Pd$_{2}$Ge [P6$_{3}$/mmc] | PET-MAD-S 1.6 (machine-learned potential) | volume 15 Å³/atom
RuSi$_{2}$ [Immm] | MACE-MPA-0 (machine-learned potential) (remark: doubtful: it relaxed to a cell whose proportions differ from the given one's by over 8%) | volume 14 Å³/atom